Within DFT-LDA, a hexagonal CaYS2(11-20) slab in P63/mmc (7.7-Å-thick slab) is found to have a work function of 2.90 eV.
The (100) surface of La2Sc2BiSb in I4mm (6.8 Å film) was studied in vdW-DF3-opt2, where its work function equals 3.40 eV.
Within WC, a hexagonal Pd6Cu2Ge(10-10) slab in P-62m (6.3-Å-thick slab) is found to have a work function of 4.88 eV.
a rhombohedral Zr2AlC(11-20) slab in R-3m (4.9-Å-thick slab) was studied in DFT (r2SCAN), where its work function equals 3.46 eV.